At the G0W0@ωB97X-D3(BJ)//ωB97X-D3(BJ) level, gaseous WF5(NHMe) (name: pentafluoro(methylamido)tungsten) (remark: not checked against measurements) shows an electron binding energy of occupied level 19, numbered downward from the highest with degenerate levels taken together of 36.7 eV and an electron binding energy of occupied level 20, numbered downward from the highest with degenerate levels taken together of 37.6 eV.
According to rev-vdW-DF2 on r2SCAN+rVV10 geometries, one H2 molecule in a-MgAl2O4 (min.-energy site, 1 cell, d(center–nearest atom) = 2.45 Å in pristine glass, min. contact d(H···O) = 2.28 Å) (remark: not checked against measurements; a learned potential made the glass) has a dissolution energy (referenced to the free gas, negative if favorable) of 0.18 eV.
At the rev-vdW-DF2 level, the band of the O-H stretch of hydrogen-bonded OH bonded to Si (2 modes per cell) at the reacting site before the step Hf-O-H* + ZnEt2 → Hf-O-ZnEt* + C2H6 (earlier: HfCl4 binds at O-H and loses Cl as HCl, then H2O replaces the grafted group's Cl with OH, releasing HCl (three times)) on (101)-oriented alpha-cristobalite SiO2 with 4.9 Q3 Si-OH surface sites per nm² (computational cell 1.6 nm² in area) (remark: not checked against measurements) shows a surface-normal component of the infrared intensity per cell of 440 km/mol.
At the HSE06 hybrid DFT level, an O atom (bonded to 4 Hf at 2.11 to 2.69 Å; 2.5 Å from the defect's centre; 2.7 Å into the amorphous HfO2 from the interface) at interstitial O (charge 0; 1.8 Å into the amorphous HfO2 from the interface) in a stack of amorphous HfO2 on an amorphous SiO2 substrate (remark: one small model of the interface; includes a wider rearrangement of the stack; atoms move off their sites) shows an IAO partial charge on O in the ground state of -0.82 e.
At the PBEsol on HSE06 geometries level, the Au(In) defect in bixbyite In2O3 [Ia-3] (charge +1, spin 1/2, on the In site with 6 O at a mean 2.18 Å, about Ci symmetry, nucleus: In with 6 O at 2.11 to 2.23 Å, 3.84 Å from the atom with the most spin, mean of 2 alike) (remark: this charge is never the stable one) shows a CQ(¹¹⁵In) of -132 MHz and a spin density integrated over the atom's Voronoi cell of 0.001 electrons.
At the DD-r2SCAN + one-dimensional multiphonon theory with HSE06 coupling level, Ca on Y's site in cubic Y2O3 [Ia-3] (on the Y site with 6 O neighbours at a mean 2.28 Å, net spin 1 μB at charge 0 and 0 μB at charge -1) (remark: the same atoms are lower as another defect; the host also self-traps holes; from an extrapolated curve; near or past the s-wave limit, so it only shows fast capture; such values missed their lab check badly, and real capture can be far faster) shows a direct multiphonon-emission cross section for valence-band hole capture at 300 K, q = -1 of 2.4e-13 cm².
According to r2SCAN-D4//ωB97X-D3(BJ), the gas-phase protolysis SiCl(CH3)(NH2)2 + NH3 → SiCl(NH2)3 + CH4 has an enthalpy of reaction at 298 K of -66.6 kJ mol⁻¹.
According to r2SCAN on r2SCAN+rVV10 geometries, a surface Cu atom (bonded to 9 Cu, and to O of the adsorbate; 0.1 Å above the adsorbate-free surface's top heavy atom) beside intact adsorbed BuPO3H2 on bare Cu(111) slab (adsorbate coverage of 0.67 per nm²) has a ground-state QTAIM charge of Cu of 0.21 e and an atoms-in-molecules (AIM) charge on Cu with the core vacancy present and its charge counted of 0.71 e.
At the rev-vdW-DF2 + harmonic transition-state theory level, outward N diffusion at stepped Rh(211) (9.9 N/nm² adlayer (7/cell), weakest-bound atom, 2.15–4.3 Å deep → subsurface ≤ 2.15 Å deep, most stable site of each range, rest on the surface) (remark: not checked against measurements; metastable, as a structure with another adatom moved lies lower; a whole plane shifted sideways, so it may depend on the slab's size) shows a common logarithm of the first-order rate constant (s⁻¹) at 200 °C of 3.2, a common logarithm of the first-order rate constant (s⁻¹) at 300 °C of 4.9 and a common logarithm of the first-order rate constant (s⁻¹) at 400 °C of 6.1.
At the r2SCAN meta-GGA level, an O atom (bonded to 3 In and 1 Zn; 3.60 Å from the defect) at interstitial H (charge -1; as H on metal; nearest metals Zn at 1.7 Å, Zn at 1.7 Å, In at 3.2 Å, In at 3.2 Å and Zn at 3.5 Å) in a-InGaZnO (In:Ga:Zn = 2:1:2) (remark: such values missed their lab check; a learned potential made the glass; usually not the lowest form at this charge) shows a nuclear quadrupole coupling constant C_Q of ¹⁷O of -2.60 MHz and a quadrupolar asymmetry parameter ηQ of 0.23.
According to HSE06 on r2SCAN geometries, an In atom (neighbours O at 2.07, 2.11, 2.12, 2.14 and 2.53 Å; nearest metal Ga at 3.05 Å; 4.14 Å from the defect) at an O vacancy with one H 2.1 Å away (charge 0; as H on metal; the missing O was bonded to 1 In, 1 Ga and 2 Zn; the metals nearest to the vacant site are Zn at 1.6 Å, Zn at 1.9 Å, In at 2.2 Å, Ga at 3.0 Å and Ga at 3.5 Å) in a-InGaZnO (In:Ga:Zn = 1:1:2) (remark: a learned potential made the glass; it may ionize in a larger cell; this form is never the stable one in HSE06) has a s-projected atomic spin population (PAW sphere) of 0.003 electrons, a p contribution to the atom's net spin in its projector augmented-wave (PAW) sphere of 0.001 electrons and a d-projected spin population within the atomic PAW sphere of 0.000 electrons.
According to r2SCAN meta-GGA, interstitial H in zinc-blende ZnSe [F-43m] (net spin 1 μB at charge 0 and 0 μB at charge -1) (remark: one charge is never the lowest (negative U)) has an offset ΔQ of the potential energy curve minima for charge states 0 and -1 of 7.98 amu^½ Å and a largest shift in atomic position between the relaxed 0 and -1 charge states of 0.61 angstrom.
According to PBE0-D3(BJ)/SMD//B3LYP-D4, the aqueous cleavage of the Si-N bond of Si(NH2)(OH)2-N(SiH3)2 (a cluster model of silicon nitride) by HF with H3O⁺ (3 further explicit waters, etchant at 1 mol/L, its parts already together, associative path) (remark: this method missed its lab check) has a Gibbs free energy of the reactant complex relative to the separated reactants at 25 °C of -24.7 kJ mol⁻¹.
At the HSE06 on r2SCAN geometries level, nitrogen on the carbon sublattice at the Si-core 90° Shockley partial dislocation in cubic SiC [F-43m] (Burgers vector 1/6⟨112⟩, line along ⟨110⟩, glide plane (111), core structure: glide set, with the double-period reconstruction, one defect per 12.3 Å of line) (remark: the same calculation in r2SCAN missed its lab check in Si) shows a dislocation binding energy of the defect with charge +1, positive if attractive of 0.37 eV.
At the DD-r2SCAN level, the Ir(Ti) defect in rutile TiO2 (M_tot = 2 μ_B at q = +1, M_tot = 1 μ_B at q = 0) (remark: depends on the cell's size) shows an offset ΔQ of the potential energy curve minima for charge states +1 and 0 of 2.12 amu^½ Å and a largest shift in atomic position between the relaxed +1 and 0 charge states of 0.07 angstrom.
According to r2SCAN meta-GGA, a Zn atom (bonded to 4 O and 1 H; to 5 O without the defect; 2.11 Å from the defect) at an O vacancy holding one H (charge +1; as H on metal; the missing O was bonded to 2 Ga and 1 Zn; nearest metals Ga at 1.6 Å, Zn at 2.3 Å, Ga at 2.8 Å, Ga at 2.8 Å and Ga at 3.2 Å) in amorphous Ga-Zn mixed oxide with a molar Ga-to-Zn ratio of 5:1 (remark: such values missed their lab check; a learned potential made the glass) has a C_Q(⁶⁷Zn) of -16.1 MHz and a quadrupolar asymmetry parameter ηQ of 0.86.
According to r2SCAN ΔSCF on r2SCAN+rVV10 geometries, a surface Al atom (bonded to F and 3 N; 1.7 Å below the adsorbate-free surface's top heavy atom; one of 2 alike) beside intact adsorbed WF6 on AlN (0001) face with adsorbed fluorine (F/top-layer Al atomic ratio = 0.75) (adsorbate coverage of 1.00 per nm²) (remark: its lab check passed, but had no case like this; the slab has an unscreened polarization field; the slab's own field lowers the top's lines by roughly 0.55 eV against the substrate's; its calibration, in a metal, may not carry over; a bond of the surface opens) has a BE(Al 2p3/2) relative to E_vac of the surface prior to adsorption (single-line experimental calibration) of 79.70 eV.
According to HSE06 hybrid DFT, a Si dangling bond (backed by three N) with added O near the interface of Si3N4 on the polar faces of GaN (1.0 Å into the amorphous Si3N4 from interface 2, the N face, (000-1), of GaN against Si3N4) (remark: one site in one model; the passivant also bonds to other atoms) has a net spin moment of the cell at charge 0 of 1 Bohr magnetons, a minimum bond length at the O atom (O–Si bond), charge state 0 of 1.594 angstrom, an IAO charge on the oxygen atom (q = 0) of -0.94 e and a largest Hirshfeld atomic magnetic moment, on N, in charge state 0 of 0.74 Bohr magnetons.
At the ωB97M-V//ωB97X-D3(BJ) level, an intermediate in the insertion reaction MoI4 + SiF2 → Mo(SiF2I)I3 in the gas phase (triplet, with both the old and the new bonds, off the path) (remark: not checked against measurements) shows an enthalpy at 298 K with respect to the infinitely separated reactants of -78.3 kJ mol⁻¹.
According to HSE06-D3(BJ)//r2SCAN+rVV10, the etch step (*N)2(*NH)SiCl + HF(g) + H2O(g) → (*N)2SiClF···*NH2 + H2O(g) (HF adding across the Si-N back bond (to *NH), with H2O as the proton's relay) on β-Si3N4(0001) with 6.0 NH2 and 6.0 NH per nm² (1.50 nm² cell) has a calculated initial thin-slab band gap including surface states of 4.36 eV, an energy of the highest occupied state of the initial slab, referenced to vacuum of -5.13 eV and a position of the slab's lowest empty level prior to reaction, with the vacuum level set to zero of -0.77 eV.
According to HSE06 on r2SCAN geometries, a Zn atom (bonded to 4 O at 1.94 to 2.15 Å) in amorphous In-Ga-Zn oxide (In:Ga:Zn = 1:3:2) (defect-free, quenched sample 8) (remark: such values missed their lab check; a learned potential made the glass) has a C_Q(⁶⁷Zn) of 23.6 MHz.
According to HSE06 ΔSCF on r2SCAN geometries, the Te(Si)–Zn(Si) complex in Si (charge 0, atom: Si with 3 Si at 2.34 to 2.36 Å and 1 Te at 2.59 Å, 2.6 Å from the defect) (remark: such values missed their lab check; one k-point can split like atoms by about 0.3 eV; the frozen core may make Si's shifts 10 to 20% too large) has a Si 2p BE shift vs. pristine crystal of 0.68 eV.
At the HSE06-D3(BJ)//r2SCAN+rVV10 level, the etch step (*Ge)SiI3 → *GeI + SiI2(g) (SiI2 leaving) on slab of Ge(111) whose top-layer atoms are each capped with one H (simulation box with 1.25 nm² in-plane area) (remark: r2SCAN+rVV10 missed its lab check on barriers) shows an activation energy of 1.48 eV, a reverse activation energy relative to the adsorbed products of 0.37 eV and a maximum energy increase from any state to any later state along the reaction path, counting desorption of 2.08 eV.
According to optB88-vdW//rev-vdW-DF2, the dissociation of adsorbed Al(CH3CH(CH2)CH3)2F into adsorbed Al(CH3CH(CH2)CH3)2 and F on Al-terminated Ni2Al3(10-11) (remark: this method puts whole depositions too far uphill) has a reaction energy at infinite separation of the adsorbed species of 0.26 eV.
At the ωB97M-V//r2SCAN+rVV10 level, the reaction W(CO)6 → W(CO)5* + CO (neutral ligand's displacement) on monoclinic HfO2(-111) ALD starting surface with 2.3 terminal hydroxyls and 2.3 bridging hydroxyls (OH) per nm² (slab model with a 1.31 nm² lateral cell) (remark: not checked against measurements; a more strongly bound state lies off this path; the barrier may be largely the molecule's release from another site) shows a forward reaction barrier from the adsorbed state of 1.49 eV and an energetic span δE, max(Ej − Ei) with state j after state i, desorption included of 1.49 eV.
At the PBEsol on HSE06 geometries level, the Al(Ga)–Ti(Ga) complex in monoclinic Ga2O3 (charge 0, spin 1/2, on the Ga site with 6 O at a mean 2.00 Å and the Ga site with 6 O at a mean 2.00 Å, about C1 symmetry, nucleus: Ti with 6 O at 1.96 to 2.15 Å, part of the defect and with the most spin) (remark: transition-metal guests' couplings missed their lab check; much of the isotropic part may be the PAW potential's error; the orbital term is left out, and may be large) shows an isotropic HFCC of titanium-47 of 17.1 MHz.
According to PBEsol on HSE06+D3(BJ) geometries, an S vacancy (charge 0; 1.5 Å into the monolayer MoS2 from the interface; nearest its centre are Mo at 2.3 Å, Mo at 2.4 Å and Mo at 2.5 Å) in a stack of amorphous HfO2 on monolayer MoS2 (remark: atoms' shifts narrowly missed their lab check; one small model of the interface) has a change in initial-state Mo 3d binding energy caused by the defect at one atom 2.3 Å from its centre of -0.04 eV, a change in initial-state Mo 3d binding energy caused by the defect at one atom 2.4 Å from its centre of -0.06 eV, a change in initial-state Mo 3d binding energy caused by the defect at one atom 2.5 Å from its centre of -0.06 eV, an average initial-state S 2p BE shift due to the defect for 2 atoms 3.0 Å from its center of 0.01 eV, an average initial-state S 2p BE shift due to the defect for 2 atoms 3.1 Å from its center of -0.01 eV and a defect-induced S 2p core-level binding energy shift (initial-state approximation, single atom at 3.2 Å from the defect centre, lower-valued of 2 groups there) of -0.13 eV.
At the DD-RSH-CAM level, the Cd(Zn) defect in orthorhombic ZnMgO2 [Pmc2_1] (ordered alloy) (remark: a charge may not be stable; a further charge may be stable) shows an upper limit of the stable charge-state range of 1 e.
At the rev-vdW-DF2 level, an ordered monolayer of the carboxylic acid C9H18O2 (R-COOH → RCOO* + H*, R = octyl, H* on a surface anion) on Al2O3(1-102) (α phase, clean surface) (Γ = 2.74 molecules nm⁻², 2/cell) (remark: this kind of calculation missed its lab check) shows a SAM thickness (uncoated surface's top atom to molecules' top atom, H atoms excluded) of 6.8 angstrom.
According to r2SCAN meta-GGA, the Re(Zn) defect in tetragonal SnZn2O4 [P4_122] (Wyckoff 4a site, 6-fold coordinated by O, mean neighbour distance 2.13 Å) has a nearest-neighbour Re–O distance, charge state +4 of 1.88 angstrom, a magnitude of the Re displacement from its lattice site for defect charge +4 of 0.00 angstrom, a nearest-neighbour Re–O distance, charge state +3 of 1.95 angstrom, a magnitude of the Re displacement from its lattice site for defect charge +3 of 0.03 angstrom, a nearest-neighbour Re–O distance, charge state +2 of 2.02 angstrom and a magnitude of the Re displacement from its lattice site for defect charge +2 of 0.08 angstrom.
According to r2SCAN-D4//ωB97X-D3(BJ), gaseous Co(vtms)(CO)(NO) (name: carbonyl(nitrosyl)(vinyltrimethylsilane)cobalt) (remark: not checked against measurements; the double hybrid and the other functionals disagree) has a VEA of 1.01 eV and an adiabatic EA of 1.24 eV.
According to GGA-PBEsol, Sb diffusing interstitially in GaP (path: the lowest for long-range travel, charge +1) (remark: a rival form or path lies close; not checked against measurements) has a lowest principal value of the migration dipole tensor, P_saddle − ⟨P_ground⟩ with the ground state averaged over its orientations (positive when it dilates the lattice) of -9.4 eV, a middle principal value of the elastic dipole difference between the transition state and the orientational average of the ground state, positive for expansion of -3.5 eV and a largest eigenvalue of ΔPij = Pij(saddle) − ⟨Pij(ground state)⟩ averaged over orientations (positive for lattice expansion) of 6.2 eV.